First-principles data

Si dangling bond (backed by three C) with added S near the interface of nitrided SiO2 on the polar faces of 4H-SiC, nitrided SiO2/4H-SiC interface 1 (Si face, (0001)), 0.7 Å into the 4H-SiC | HISS (remark: one site in one model; a lower structure may be missing; its depth differs with its charge; the same calculation in HSE06 missed its lab check) | Fermi level above the 4H-SiC VBM at which charge states 0 and -1 have equal formation energy: 2.02 eV